DFT results

MgBeZn$_{2}$O$_{4}$ (space group I$\bar{4}$2m), neutral Zn vacancy defect, 40-atom host supercell by PBEsol+SOC -> net spin magnetic moment per cell 1.999 Bohr magnetons, largest local magnetic moment (spin contribution) 0.267 Bohr magnetons, maximum on-site orbital magnetic moment (absolute value) 0.002 Bohr magnetons
MnNi3Zn2 (space group P4/mmm), Al substituting for Zn, 1 in 8 by PET-OMat-S (machine-learned potential) -> substitution energy E$_{sub}$ -0.83 eV
HgZnC$_{4}$N$_{4}$Se$_{4}$ (space group P1), neutral N vacancy defect, 28-atom host supercell by PBEsol (remark: doubtful: it relaxed to a cell whose proportions differ from the given one's by over 8%) -> net spin magnetic moment per cell 1 Bohr magnetons, largest local magnetic moment (spin contribution) 0.337 Bohr magnetons
Na$_{2}$PdCl$_{6}$ (sodium hexachloropalladate) (space group R$\bar{3}$), freestanding sheet, 3-layer stack by rVV10 -> calculated lowest direct band-gap energy E$_{dir}$ 1.444 eV
ordered Si$_{3.5}$Ge$_{1.5}$C$_{2}$ (space group R3) by GFN1-xTB (tight binding) -> G$_{VRH}$ 76.14 GPa, Hill-averaged Young's modulus 191.0 GPa, elastic stiffness constant C$_{11}$ 243.6 GPa, elastic stiffness constant C$_{12}$ 80.32 GPa
ordered Mo$_{0.75}$W$_{0.25}$Pt (space group Fmm2) by r²SCAN -> ρ 17.09 g/cm³, nearest-neighbor distance averaged over all atoms 2.735 Å, cell length a 5.471 Å, lattice parameter b 8.966 Å, lattice constant c 9.919 Å, average distance between Mo and its 12 nearest neighbours 2.782 Å
B1 gallium(III) nitride, Br atom occupying a N lattice site, 1/27 substitution by PBEsol -> substitution energy E$_{sub}$ 4.09 eV
Hf3TaSe8 (space group P-3m1), neutral Ta-on-Hf antisite (site 2 of 2), 36-atom cell, from the pure elements by r2SCAN+rVV10 (remark: doubtful: it includes the strain energy of another functional's geometry) -> formation enthalpy 2.23 eV